{"formula": "TaW5", "sg": "P-3m1", "xc": "hybrid DFT (HSE06)", "energy of formation [eV/atom]": -0.07}
{"formula": "LiTiRuAs", "sg": "F-43m", "xc": "PET-OMat-S+D3(BJ) (machine-learned potential)", "energy of formation [eV/atom]": -0.67}
{"formula": "Ba2TiFeO6", "sg": "Fm-3m", "xc": "DFT-PBEsol", "remark": "doubtful", "bulk modulus [GPa]": 181}
{"formula": "MgTlO6I", "sg": "P312", "case": "under 8 GPa", "xc": "DFT-PBEsol", "volume [Å³/atom]": 11.5}
{"formula": "Ca3NbSn2O9", "sg": "P-3m1", "xc": "HISS", "remark": "doubtful: the run may have ended in a false, metastable or unconverged electronic or spin state", "density of states within about 0.4 eV of the Fermi level [states/eV per atom]": 0.164}
{"formula": "KLi2As", "sg": "R-3m", "xc": "PET-OMAD-S+D3(BJ) (machine-learned potential)", "lowest optical phonon at the zone centre (negative if imaginary) [cm⁻¹]": 88.86, "mean lattice thermal conductivity at 300 K [W/(m K)]": 3.404, "lattice thermal conductivity across the c axis at 300 K [W/(m K)]": 4.438, "lattice thermal conductivity along the c axis at 300 K [W/(m K)]": 1.335, "mean lattice thermal conductivity at 300 K with a single isotope of each element [W/(m K)]": 3.462}
{"formula": "Y2Si2Se7", "sg": "C2/m", "xc": "DSH", "computed smallest direct gap [eV]": 2.204}
{"formula": "MgCdZnTe2Se", "sg": "C2", "xc": "hybrid DFT (HSE06)", "volume [Å³/atom]": 30.3}
{"formula": "InGa6Sb7", "sg": "R3m", "xc": "DFT-PBEsol", "computed band gap [eV]": 0.00}
{"formula": "InMgF3", "sg": "Pm-3m", "xc": "DFT (LDA)", "remark": "without LO-TO splitting", "top optical phonon [cm-1]": 442}
{"formula": "SiGeC3", "sg": "Cm", "xc": "GLLB-SC", "hole mass (harmonic mean over directions) [m_e]": 0.346}
{"formula": "BaMg", "sg": "Pm-3m", "xc": "DFT-PBEsol", "density of states within about 0.2 eV of the Fermi level [states/eV per atom]": 0.845, "mean Fermi velocity [10⁵ m/s]": 4.948, "shear modulus (Hill average) [GPa]": 12.59, "Young's modulus (Hill average) [GPa]": 30.63, "elastic constant C11 [GPa]": 26.71, "elastic constant C12 [GPa]": 13.66}
{"formula": "ZrFe4Au", "sg": "F-43m", "xc": "hybrid DFT (HSE06)", "remark": "without LO-TO splitting", "top optical phonon [cm-1]": 348}
{"formula": "Sn3SiGe4", "sg": "Amm2", "xc": "rev-vdW-DF2", "lowest optical phonon at the zone centre (negative if imaginary) [cm⁻¹]": 38.35}
{"formula": "Cu3AuN", "sg": "Pm-3m", "xc": "hybrid DFT (HSE06)", "remark": "without LO-TO splitting", "top optical phonon [cm-1]": 556}
{"formula": "NbRh", "sg": "P4/mmm", "case": "+2.4% shear strain between [100] and [001]", "xc": "HISS", "density of states within about 0.2 eV of the Fermi level [states/eV per atom]": 0.662, "mean Fermi velocity [10⁵ m/s]": 7.367, "energy relative to the unstrained cell [meV/atom]": 3.294, "shear stress [GPa]": 2.803}